Compound  Space group  Functional  Remark  Energy of mixing from K2CdBr4 and K2CdCl4 in the C2/m structure [meV/atom]
K2CdBr2Cl2  C2/m, #12  PET-OMAD-S (machine-learned potential)  doubtful: the cell and its end members may not have kept one structure  3.109